Calculated properties

Au1 Hf1 Ta1 (100) surface (space group P4/nmm, tetragonal), 10.3 Å thick film; optB88-vdW; average DOS within approximately ±0.2 eV of the Fermi level 0.852 states/eV per atom
In1 Pd1 Pt1 Y1, (110)-oriented film, with a thickness of about 12 Å; DFT-HSE06; average DOS within approximately ±0.2 eV of the Fermi level 0.442 states/eV per atom